DFT results

With r2SCAN, we obtain for a N atom occupying an O lattice site (site 3 of 3) in TiCuO3 (space group #2) (1 in 18) a lattice constant a of 4.867 Å, a lattice constant b of 5.126 Å, a lattice constant c of 5.230 Å, a mean distance from the doped site to its 3 nearest neighbours of 1.893 Å and a change in volume per atom of 0.500 %.